Calculated properties

According to DFT-r2SCAN, an ordered alloy with Ge substituting for 1 of 8 Si atoms in silicon [Fd-3m] (neutral Si7Ge cell of symmetry P-43m, in tension along [111], other stresses relaxed) has a shortest interatomic distance d(Si–Si) at the highest stress for pairs that were neighbours before straining of 2.38 Å, a largest separation of initially neighboring silicon atoms at the highest stress reached of 2.79 Å, a min. Si-Ge distance at max. stress (neighbors defined at zero strain) of 2.43 Å and a largest separation of initially neighbouring silicon and germanium atoms at the highest stress reached of 2.81 Å. At the DFT-r2SCAN level, TiSi2 [Fddd] (C54 structure, axes b < a < c, in tension along [110], other stresses relaxed) shows a shortest interatomic distance d(Si–Si) at the highest stress for pairs that were neighbours before straining of 2.49 Å, a largest separation of initially neighboring silicon atoms at the highest stress reached of 3.24 Å, a min. Ti-Si distance at max. stress (neighbors defined at zero strain) of 2.58 Å and a largest separation of initially neighbouring titanium and silicon atoms at the highest stress reached of 3.15 Å.